Calculated properties

zircon (ZrSiO₄), oxygen vacancy defect paired with an oxygen vacancy defect, charge +1, spin 1/2, about C2v symmetry, nucleus: Zr with 7 O at 2.05 to 2.25 Å, 3.7 Å from the atom with the most spin, mean of 2 alike
functional: r²SCAN on HSE06 geometries
remark: hardly checked against measurements for such a metal; much of the isotropic part may be the PAW potential's error; the isotropic part is numerically unsure by about 3 MHz; the orbital term is left out, and may be large; the isotropic part lacks core polarization; in a test radical the isotropic part was over 25% off the all-electron value
a_iso(⁹¹Zr): -13.4 MHz

ZrHfO₄ [#7], lanthanum substitutional on hafnium paired with a gallium substitutional on hafnium, polar orthorhombic phase, Hf and Zr in alternate (001) planes, charge -1, spin 1/2, about C1 symmetry, nucleus: Zr with 7 O at 2.05 to 2.32 Å, 2.15 Å from the atom with the most spin
functional: r²SCAN on HSE06 geometries
remark: this charge is never the stable one; the isotropic part is numerically unsure by about 3 MHz; the isotropic part lacks core polarization; in a test radical the isotropic part was over 25% off the all-electron value
a_iso(⁹¹Zr): -6.26 MHz

monoclinic ZrO₂ [#14], interstitial hydrogen paired with an yttrium substitutional on zirconium, charge -1, spin 1/2, about C1 symmetry, nucleus: Zr with 7 O at 2.05 to 2.29 Å, 5.7 Å from the atom with the most spin
functional: DD-PBE0 on HSE06 geometries
remark: hardly checked against measurements for such a metal; this charge is never the stable one; much of the isotropic part may be the PAW potential's error; the isotropic part is numerically unsure by about 3 MHz; the orbital term is left out, and may be large; the isotropic part lacks core polarization
a_iso(⁹¹Zr): -6.20 MHz